Within r2SCAN+rVV10, (Ga, P):HfO₂, antipolar orthorhombic Pbca, Ga/(all cations) = 9.38%, P/(all cations) = 9.38% (stress-free, Hf₂₆Ga₃P₃O₆₄ SQS supercell, one configuration) (remark: not checked against measurements) is found to have a shortest pseudocubic lattice parameter of 4.955 Å, a pseudocubic lattice parameter bpc, with apc ≤ bpc ≤ cpc of 5.092 Å and a pseudocubic long-axis length of 5.194 Å.
Within GGA-PBEsol, ZrO₂ in its antipolar Pbca polymorph with 12.5% of the cation sites occupied by Al, 3.12% O vacancies for compensation and a layered dopant arrangement filling adjacent cation planes in turn normal to the polar phase's b direction (σ = 0, Zr₂₈Al₄O₆₂ supercell) (remark: not checked against measurements) is found to have a shortest pseudocubic lattice parameter of 4.967 Å, a pseudocubic lattice parameter bpc, with apc ≤ bpc ≤ cpc of 5.040 Å and a pseudocubic long-axis length of 5.211 Å.
Within r2SCAN+rVV10, (Mg, W):ZrO₂, antipolar orthorhombic Pbca, Mg/(all cations) = 3.12%, W/(all cations) = 3.12% (stress-free, Zr₃₀MgWO₆₄ SQS supercell, one configuration) (remark: not checked against measurements) is found to have a shortest pseudocubic lattice parameter of 5.023 Å, a pseudocubic lattice parameter bpc, with apc ≤ bpc ≤ cpc of 5.077 Å and a pseudocubic long-axis length of 5.248 Å.
polar orthorhombic (Pca21) HfO2 with Y on 6.25% of the cation sites and compensating vacancies on 1.56% of the O sites (clamped to the polar phase's (111) plane at 0% biaxial strain, in its own lowest orientation, one quasi-random Hf30Y2O63 cell) was studied in r²SCAN (remark: not checked against measurements), where its shortest pseudocubic lattice parameter equals 5.048 Å, its pseudocubic lattice parameter bpc, with apc ≤ bpc ≤ cpc equals 5.095 Å and its pseudocubic long-axis length equals 5.256 Å.
m-Hf₀.₅Zr₀.₅O₂ (space group P21/c) with substitutional Sc at 3.12% of cation sites and H at 1.56% of anion sites (stress-free, Zr₁₆Hf₁₅ScO₆₃H SQS supercell, one configuration) was studied in HSE (remark: not checked against measurements), where its shortest pseudocubic lattice parameter equals 5.139 Å, its pseudocubic lattice parameter bpc, with apc ≤ bpc ≤ cpc equals 5.181 Å and its pseudocubic long-axis length equals 5.309 Å.
Within GGA-PBEsol, Sc-doped orthorhombic Pbcn HfO₂ with 6.25% of cation sites doped and charge-compensating O vacancies on 1.56% of O sites (polar-phase (001) in-plane lattice, ε∥ = -2%, this phase in its lowest-energy epitaxial orientation, single quasirandom Hf₃₀Sc₂O₆₃ supercell) (remark: not checked against measurements) is found to have a shortest pseudocubic lattice parameter of 4.917 Å, a pseudocubic lattice parameter bpc, with apc ≤ bpc ≤ cpc of 5.117 Å and a pseudocubic long-axis length of 5.703 Å.
antipolar orthorhombic (Pbca) ZrO2 with Sc on 12.5% of the cation sites and compensating vacancies on 3.12% of the O sites (clamped to the polar phase's (001) plane at 0% biaxial strain, in its own lowest orientation, one quasi-random Zr28Sc4O62 cell) was studied in r2SCAN+rVV10 (remark: not checked against measurements), where its shortest pseudocubic lattice parameter equals 5.064 Å, its pseudocubic lattice parameter bpc, with apc ≤ bpc ≤ cpc equals 5.097 Å and its pseudocubic long-axis length equals 5.232 Å.
Within r2SCAN+rVV10, P42/nmc-phase HfO₂ whose cation sites are 3.12% La and whose anion sites are 1.56% H (stress-free, Hf₃₁LaO₆₃H SQS supercell, one configuration) (remark: not checked against measurements) is found to have a shortest pseudocubic lattice parameter of 5.069 Å, a pseudocubic lattice parameter bpc, with apc ≤ bpc ≤ cpc of 5.072 Å and a pseudocubic long-axis length of 5.197 Å.
antipolar orthorhombic (Pbca) Hf0.5Zr0.5O2 with N on 3.12% of the anion sites and compensating vacancies on 1.56% of the O sites (clamped to the polar phase's (111) plane at +2% biaxial strain, in its own lowest orientation, one quasi-random Hf16Zr16O61N2 cell) was studied in DFT-LDA (remark: not checked against measurements), where its shortest pseudocubic lattice parameter equals 5.033 Å, its pseudocubic lattice parameter bpc, with apc ≤ bpc ≤ cpc equals 5.063 Å and its pseudocubic long-axis length equals 5.229 Å.
Within DFT-LDA, polar Pca2₁ orthorhombic Hf₀.₅Zr₀.₅O₂ (polar-phase (011) in-plane lattice, ε∥ = -1%, this phase in its lowest-energy epitaxial orientation, single quasirandom Hf₁₆Zr₁₆O₆₄ supercell) (remark: not checked against measurements) is found to have a shortest pseudocubic lattice parameter of 5.000 Å, a pseudocubic lattice parameter bpc, with apc ≤ bpc ≤ cpc of 5.010 Å and a pseudocubic long-axis length of 5.146 Å.
Within HSE, tetragonal (P42/nmc) Hf0.5Zr0.5O2 with Mg on 6.25% of the cation sites and Nb on 12.5% of the cation sites (stress-free, one quasi-random Hf13Zr13Nb4Mg2O64 cell) (remark: not checked against measurements; the tetragonal cell is distorted, and is tetragonal only on average) is found to have a shortest pseudocubic lattice parameter of 5.049 Å, a pseudocubic lattice parameter bpc, with apc ≤ bpc ≤ cpc of 5.069 Å and a pseudocubic long-axis length of 5.230 Å.
Within GGA-PBEsol, (Sc, V):ZrO₂, antipolar orthorhombic Pbca, Sc/(all cations) = 6.25%, V/(all cations) = 6.25% (stress-free, Zr₂₈Sc₂V₂O₆₄ SQS supercell, one configuration) (remark: not checked against measurements) is found to have a shortest pseudocubic lattice parameter of 4.991 Å, a pseudocubic lattice parameter bpc, with apc ≤ bpc ≤ cpc of 5.051 Å and a pseudocubic long-axis length of 5.219 Å.
antipolar orthorhombic (Pbca) Hf0.5Zr0.5O2 with Y on 6.25% of the cation sites and Ta on 6.25% of the cation sites (clamped to the polar phase's (001) plane at +2% biaxial strain, in its own lowest orientation, one quasi-random Hf14Zr14Y2Ta2O64 cell) was studied in r2SCAN+rVV10 (remark: not checked against measurements), where its shortest pseudocubic lattice parameter equals 4.943 Å, its pseudocubic lattice parameter bpc, with apc ≤ bpc ≤ cpc equals 5.151 Å and its pseudocubic long-axis length equals 5.361 Å.
tetragonal HfO₂:Al,P (P42/nmc, 3.12% Al and 3.12% P relative to all cations) (stress-free, Hf₃₀AlPO₆₄ SQS supercell, one configuration) was studied in HSE (remark: not checked against measurements; the tetragonal cell is distorted, and is tetragonal only on average), where its shortest pseudocubic lattice parameter equals 5.053 Å, its pseudocubic lattice parameter bpc, with apc ≤ bpc ≤ cpc equals 5.054 Å and its pseudocubic long-axis length equals 5.190 Å.
gallium-doped ZrO₂, antipolar orthorhombic phase (Pbca), 6.25% of cation sites doped, 1.56% of oxygen sites vacant as compensation (polar-phase (001) in-plane lattice, ε∥ = -2%, this phase in its lowest-energy epitaxial orientation, single quasirandom Zr₃₀Ga₂O₆₃ supercell) was studied in DFT-LDA (remark: not checked against measurements), where its shortest pseudocubic lattice parameter equals 4.907 Å, its pseudocubic lattice parameter bpc, with apc ≤ bpc ≤ cpc equals 5.093 Å and its pseudocubic long-axis length equals 5.199 Å.
Within GGA-PBEsol, monoclinic Hf₀.₅Zr₀.₅O₂, space group P21/c, with Y on 6.25% and P on 6.25% of cation sites (stress-free, Hf₁₄Zr₁₄Y₂P₂O₆₄ SQS supercell, one configuration) (remark: not checked against measurements) is found to have a shortest pseudocubic lattice parameter of 5.164 Å, a pseudocubic lattice parameter bpc, with apc ≤ bpc ≤ cpc of 5.169 Å and a pseudocubic long-axis length of 5.358 Å.